DFT results

Crystal	Space group	Case	Functional	Remark	Result
crystalline SiO$_{2}$ in the α-cristobalite form, (101) face, with 4.9 F atoms/nm²	-	reaction Si* + F* + HNMe2(g) → Si(NMe2)* + HF(g) at a top Si atom (originally bonded to 3 O and 1 F), lateral cell area of 1.63 nm²	ωB97M-V//r2SCAN+rVV10	not checked against measurements	ΔE$_{uptake}$ of the ligand 0.59 eV
step in which adsorbed TiI₄ and adsorbed H react to give adsorbed TiI₃ and adsorbed HI on N/Ti-terminated TiN(100)	-	-	harmonic transition-state theory on RPBE//rev-vdW-DF2	a lower path, on which other bonds change too, may exist; DFT didn't follow the whole path	log10 k$_{b}$ (s⁻¹ per site, unit coverages) at 300 °C 9.4
In$_{2}$O$_{3}$ with an amorphous structure	-	O atom (bonded to 4 In; 2.60 Å from the defect) at interstitial H (charge -1; as H on metal; nearest metals In at 1.8 Å, In at 2.0 Å, In at 2.2 Å, In at 3.0 Å and In at 3.4 Å)	LAK on r2SCAN geometries	such values missed their lab check; a learned potential made the glass; usually not the lowest form at this charge; includes a lasting rearrangement of the glass	¹⁷O C_Q -1.10 MHz
amorphous HfO$_{2}$ with 6.7 OH/nm²	-	reaction [CH3O3S]* + HfCp(NMe2)3 → NMe2* + [CH3O3S]Hf(C5H5)(NMe2)2* (HfCp(NMe2)3 = (cyclopentadienyl)tris(dimethylamido)hafnium) at a full inhibitor layer of methanesulfonic acid (bound by MeSO3H + OH* → CH3SO3* + H2O; 4.2 per nm²), less one molecule per cell,, lateral cell area: 1.19 nm²	optB88-vdW//r2SCAN+rVV10	not checked against measurements; from a constrained structure, not a true saddle; one patch of a glass that a learned potential made; the reference layer relaxed to a lower form	transition-state energy relative to the separated reactants 0.68 eV; activation barrier from the adsorbed state 1.81 eV
a 2-atom Cu cluster on monolayer MoTe2	-	lowest heaped or upright form	r2SCAN+rVV10	-	shortest Cu-Cu distance in the cluster 2.22 Å; d$_{min}$ to surface Te 2.50 Å; net Bader charge of the cluster -0.09 e; m$_{s}$ of the cluster (Hirshfeld, net) 0.0 μ_B; binding energy of the cluster to the surface, relative to the free cluster in the same frozen geometry (positive if bound) 1.71 eV
an isolated pair of neutral Ca and Rh atoms	-	lowest electronic state found, relative to the separate atoms	scalar-relativistic MP2	not checked against measurements	pair potential V(r) at r = 0.7 Å 529.5 eV; pair potential V(r) at r = 0.8 Å 304.7 eV; pair potential V(r) at r = 0.9 Å 178.9 eV; pair potential V(r) at r = 1 Å 107.8 eV; pair potential V(r) at r = 1.1 Å 65.56 eV; pair potential V(r) at r = 1.2 Å 39.26 eV
SiO2 on 4H-SiC(11-20)	-	O atom (bonded to 2 Si at 1.59 Å with an angle of 174°; 3.2 Å from the defect's centre; 2.2 Å into the amorphous SiO2 from the interface) at a Si dangling bond (backed by three C) with added F (charge 0; 0.2 Å into the 4H-SiC from the interface) in a stack	HSE06 ΔSCF	atoms' shifts narrowly missed their lab check; one small model of the interface	ΔBE(O 1s) vs. the interior mean of defect-free amorphous SiO$_{2}$ -0.44 eV
C	Fd-3m	interstitial As, charge +1, 2 unpaired electrons, no free-carrier scattering	HSE06 (partly with r2SCAN force constants) + T-matrix and Boltzmann transport	the same calculation in r2SCAN missed its lab check on dopants that give free carriers; leaves out scattering by the defect's spin or reorientation; rough, as it's largely extrapolated to long waves; from a small supercell, whose images affect the defect strongly	lattice thermal conductivity at 300 K for a defect concentration of 1 × 10²¹ cm⁻³ 116 W/mK
monoclinic Mo$_{4}$O$_{11}$	-	-	RPBE//rev-vdW-DF2	not checked against measurements; has imaginary modes; its phonons are doubtful	free energy of formation at 200 °C from solid molybdenum and O$_{2}$ gas at 1 bar, with harmonic phonons -1.541 eV per atom; free energy of formation at 300 °C from solid molybdenum and O$_{2}$ gas at 1 bar, with harmonic phonons -1.477 eV per atom; free energy of formation at 400 °C from solid molybdenum and O$_{2}$ gas at 1 bar, with harmonic phonons -1.413 eV per atom
InGaZnO$_{4}$ with an amorphous structure	-	O atom (bonded to 2 In and 2 Ga; 3.15 Å from the defect) at an O vacancy holding two H (charge 0; as two H on metals; the missing O was bonded to 2 In, 1 Ga and 1 Zn; nearest metals Ga at 2.1 Å, In at 2.2 Å, Zn at 2.3 Å, In at 2.5 Å and Zn at 3.2 Å)	LAK on r2SCAN geometries	such values missed their lab check; a learned potential made the glass	¹⁷O C_Q 3.53 MHz
Ge diffusion along the Σ9 (221)[1-10] symmetric tilt grain boundary in fcc Al	-	-	r2SCAN meta-GGA	this method missed its lab check	segregation energy referenced to the solute's lowest-energy site in bulk Al (negative values favor segregation) -0.33 eV
thermal ALD of Al3Sc on Al/Sc-terminated Al3Sc(111) from Sc(Me-amd)Cp2, then AlCl3, then H2	-	doses: 10 Pa for 2 s then 100 Pa for 10 s then 100 Pa for 10 s, with 5 s purges, Me-amd: N,N'-dimethylacetamidinate	a mean-field microkinetic model on RPBE//rev-vdW-DF2 (worse than guessing on published processes)	this model missed its lab check; the model has no sink for the precursor's carbon, so any that stays limits growth; saturation is unsure, as dense layers rebuild the surface; etching; that may be false, as this functional puts deposition too far uphill; the amount may depend on the film's assumed reach	net Al atom uptake per ALD cycle at 300 °C -11 atoms/nm²; net Sc atom uptake per ALD cycle at 300 °C -3.8 atoms/nm²; net Al atom uptake per ALD cycle at 400 °C -11 atoms/nm²; net Sc atom uptake per ALD cycle at 400 °C -3.8 atoms/nm²